Simulation summary

Task: estimate the r2SCAN result for Cu1 Nb2 Pd1 (#123).
Answer: second-order elastic constant C$_{11}$ 222 GPa, second-order elastic constant C$_{12}$ 208 GPa, second-order elastic constant C$_{13}$ 135 GPa, second-order elastic constant C$_{33}$ 295 GPa, second-order elastic constant C$_{44}$ 107 GPa and second-order elastic constant C$_{66}$ 109 GPa

Task: estimate the r2SCAN shifted to the HSE06 gap result for F6 K1 Rb2 Tl1 (#12).
Answer: E$_{onset}$ (direct absorption, α = 1/μm) 6.39 eV, calculated offset of the absorption onset above the band gap 0.61 eV, E$_{onset}$ (direct absorption, α = 10/μm) 6.73 eV, coefficient of direct absorption for 589 nm light 0.00 per μm and photovoltaic efficiency limit of a 0.5 μm film from direct optical transitions 0.0 %

Q: What does r2SCAN give for Hf1 Zr8 (#139)?
A: The bandwidth of hyperbolic dispersion is 0.00 eV and the mean interband ε″ (800–2500 nm) is 29.

Q: What does r2SCAN give for As1 Lu1 O6 Ra2 (#225)?
A: The E$_{g}$ (r2SCAN, no SOC) is 3.39 eV.

Task: estimate the r2SCAN result for Li2CaH4 (I41/amd).
Answer: formation energy per atom -0.50 eV atom⁻¹

Task: estimate the r2SCAN with spin–orbit coupling result for Ag1 Al1 Cl4 (#82).
Answer: valence-band spin splitting 29 meV, linear spin-splitting coefficient for holes 0.18 eV Å and conduction-electron spin splitting 0.00 meV

Task: estimate the r2SCAN with spin–orbit coupling result for LiMg2NpO6 (R3).
Answer: valence-band spin splitting 70 meV and conduction-electron spin splitting 34 meV

Task: estimate the r2SCAN+rVV10 result for C$_{13}$H$_{13}$Br$_{3}$O$_{3}$ (#2).
Answer: calculated band gap 3.21 eV

Task: estimate the r2SCAN result for Ag6 Mg1 (#166).
Answer: average Bader volume of Mg 6.2 Å3 and average Bader volume of Ag 19.4 Å3

Q: What does r2SCAN give for Ge2 La1 Sr1 (#26)?
A: The d ln μ/d ln V of the magnetic moment μ is 2.46 and the inverse volume compressibility is 52.3 GPa.

Task: estimate the r2SCAN result for At1 Cu1 O6 Sr1 (#149).
Answer: ΔE$_{hull}$ 108 meV atom⁻¹, density ρ 5.87 g/cm3 and ΔH$_{f}$ (incl. SOC) -0.941 eV atom⁻¹

Task: estimate the r2SCAN result for Cu1 Ga2 Ir4 Ni1 (#123).
Answer: density of states at the Fermi level 0.46 per eV per atom

Q: What does r2SCAN give for Pt9 Sn1 Y2 (#123)?
A: The shortest Pt–Pt distance is 2.83 Å, the nearest-neighbour Pt–Sn distance is 2.83 Å and the nearest-neighbour Y–Pt distance is 2.88 Å.

Q: What does r2SCAN give for Au5 Cu1 Si1 (#123)?
A: The average Bader volume of Cu is 11.8 Å3, the average Bader volume of Au is 19.1 Å3 and the average Bader volume of Si is 10.3 Å3.

Task: estimate the r2SCAN result for Ir1 La1 Ti1 (#129).
Answer: cell volume per atom 22.3 Å³ per atom

Task: estimate the r2SCAN+rVV10 result for Al2 Cl1 H6 Li1 O6 (#193).
Answer: average Li Bader charge 0.90 e, average Al Bader charge 2.60 e, average O Bader charge -1.50 e, average H Bader charge 0.62 e and average Cl Bader charge -0.78 e

Q: What does r2SCAN give for Ag1 In2 Ir2 La5 (#127)?
A: The average La Bader charge is 1.30 e, the average Ir Bader charge is -1.79 e, the average Ag Bader charge is -1.29 e and the average In Bader charge is -0.81 e.

Task: estimate the r2SCAN result for Ho3 Tl5 (#63).
Answer: absorption cross section per unit volume of a small sphere in water from 400 to 700 nm 15 μm²/μm³ and absorption cross section per unit volume of a small sphere in water from 700 to 1350 nm 4.1 μm²/μm³

Q: What does r2SCAN give for Pd3Pt5 (P4/mmm)?
A: The K$_{0}$ is 232 GPa.

Task: estimate the r2SCAN+U result for Co2 La2 O7 (#82).
Answer: total magnetic moment per atom 0.00 μB per atom

Task: estimate the r2SCAN result for Li3 N3 Os1 Sr1 (#148).
Answer: hole effective mass m$_{h}$* in the (001) plane 2.6 m_0 and c-axis hole mass m$_{h}$,c 3.4 m_0

Q: What does r2SCAN give for Bi2 Cu1 Pt7 Sb2 (#139)?
A: The interband imaginary permittivity ε″ at 0.5 eV is 118, the interband imaginary permittivity ε″ at 0.75 eV is 64, the interband imaginary permittivity ε″ at 1 eV is 41, the interband imaginary permittivity ε″ at 1.25 eV is 40, the interband imaginary permittivity ε″ at 1.5 eV is 29 and the interband imaginary permittivity ε″ at 2 eV is 19.

Task: estimate the r2SCAN result for Ce1 Cs2 O12 W3 (#166).
Answer: effective mass of electrons 10.00 m_0

Q: What does r2SCAN give for As4 Mg1 Ru6 (#187)?
A: The absorption cross section per unit volume of a small sphere in water from 400 to 700 nm is 14 μm²/μm³ and the absorption cross section per unit volume of a small sphere in water from 700 to 1350 nm is 4.6 μm²/μm³.